First-principles data

Task: estimate the HSE06 result for the sulfur–oxygen complex (S_Ge–O_i) in germanium-I (at the measured lattice, charge +1, spin 1/2, about C1 symmetry, nucleus: Ge with 4 Ge at 2.44 to 2.45 Å, 3.94 Å from the atom with the most spin) (remark: the isotropic part lacks core polarization).
Answer: principal ⁷³Ge hyperfine value (smallest in size) -18.6 MHz, principal ⁷³Ge hyperfine value (middle in size) -19.3 MHz and principal ⁷³Ge hyperfine value (largest in size) -22.9 MHz

Task: estimate the HSE06 result for the germanium–germanium complex (GeAl–GeAl) in wurtzite aluminum nitride (charge -1, spin 1/2, about Cs symmetry, nucleus: Ge with 3 N at 2.02 to 2.04 Å, part of the defect, 2.81 Å from the atom with the most spin) (remark: this charge is never the stable one; the isotropic part lacks core polarization).
Answer: principal ⁷³Ge hyperfine value (smallest in size) -92.0 MHz, principal ⁷³Ge hyperfine value (middle in size) -94.6 MHz and principal ⁷³Ge hyperfine value (largest in size) -107 MHz

Q: What does HSE06 give for a copper dopant on a germanium site (CuGe) in rutile germania [P42/mnm] (charge -2, spin 1/2, about C2h symmetry, nucleus: Ge with 6 O at 1.79 to 1.93 Å, 3.44 Å from the atom with the most spin, mean of 4 alike) (remark: the isotropic part lacks core polarization)?
A: The principal ⁷³Ge hyperfine value (smallest in size) is 0.81 MHz, the principal ⁷³Ge hyperfine value (middle in size) is 0.98 MHz and the principal ⁷³Ge hyperfine value (largest in size) is 0.99 MHz.

Task: estimate the HSE06 result for Ge on C's site next to O on C's site in C [Fd-3m] (charge -1, spin 1/2, about C1 symmetry, nucleus: Ge with 1 O at 1.71 Å and 4 C at 1.81 to 2.24 Å, part of the defect, 2.57 Å from the atom with the most spin) (remark: the isotropic part lacks core polarization).
Answer: principal ⁷³Ge hyperfine value (smallest in size) 5.30 MHz, principal ⁷³Ge hyperfine value (middle in size) 6.07 MHz and principal ⁷³Ge hyperfine value (largest in size) 6.91 MHz

Task: estimate the HSE06 result for Ge on Zr's site next to N on O's site in monoclinic ZrO2 [P21/c] (charge 0, spin 1/2, on the O site with 3 Zr at a mean 2.09 Å, about C1 symmetry, nucleus: Ge with 5 O at 1.86 to 2.07 Å and 1 N at 1.93 Å, part of the defect, 1.93 Å from the atom with the most spin) (remark: this charge is never the stable one; the isotropic part lacks core polarization).
Answer: principal ⁷³Ge hyperfine value (smallest in size) 23.5 MHz, principal ⁷³Ge hyperfine value (middle in size) 23.9 MHz and principal ⁷³Ge hyperfine value (largest in size) 25.2 MHz